Calculated properties

r2SCAN+U run on Fr2CdNiF6 [Fm-3m] finished: bulk modulus = 73 GPa
DFT (PBE) run on L21 ScPt₂In finished: bulk modulus = 143 GPa
DFT (PBE) run on CrIr3 [P63/mmc] finished: bulk modulus = 314 GPa
r2SCAN meta-GGA run on cubic NiGaGe [No. 216] finished: bulk modulus = 121 GPa
DFT (PBE) run on orthorhombic CrTiV₃N₅ [No. 44] finished: bulk modulus = 322 GPa
r2SCAN meta-GGA run on trigonal NiAuBi₂ [No. 164] finished: bulk modulus = 89 GPa
r2SCAN meta-GGA run on Mo3S4 [R-3], no spin finished: bulk modulus = 71 GPa
r2SCAN meta-GGA run on YAu [Cmcm] finished: bulk modulus = 90 GPa